First-principles data

MACE-MPA-0 (machine-learned potential) gives CoPt5 [Cmmm] a Hill shear modulus of 81.79 GPa, a VRH Young's modulus of 221.7 GPa, a Poisson's ratio from the Hill-averaged bulk and shear moduli of 0.355, a longitudinal wave velocity of the polycrystalline aggregate of 4.376 km s⁻¹, a shear sound speed (polycrystalline) of 2.072 km s⁻¹ and an elastic-constant Debye temperature TD of 281.3 K.